Simulation summary

We ran DFT-PBEsol on asymmetric high-angle grain boundary in bcc Mo, Σ33 (-2 -13 5)/(-3 -3 2), 33.6°, with interstitial C impurity (position 56 in the MLIP stability order of 76 sites (most stable = 1), coverage of 0.72 solute atoms per nm²) (remark: not checked against measurements) and found that its E$_{seg}$ relative to the most stable site in bulk Mo (negative if bound) is -0.29 eV.